Computed values

rev-vdW-DF2 predicts that the band of the Si-C stretch of CH2 bonded to C and Si (mixed with the symmetric Si-O stretch of O bonded to two Si; skeletal bend at Si bonded to C, two Cl and O; one mode per cell) at the reacting site after the step O-H* + Si(nPr)Cl3 → O-Si(nPr)Cl2* + HCl on α-cristobalite SiO$_{2}$(101) surface with 4.9 single silanol groups per nm² (1.6 nm² cell) (remark: not checked against measurements; the product may have lower forms) has an infrared intensity per cell for polarization perpendicular to the surface of 0.0 km/mol.